First-principles data

crystal, system, method, remark, reaction energy for separately adsorbed reactants and products [eV]
reaction Ru(acac)2(CO)2* → Ru(acac)(CO)2* + acac* on Ru(10-15), acac: acetylacetonate, RPBE//rev-vdW-DF2, this method puts whole depositions too far uphill, -3.08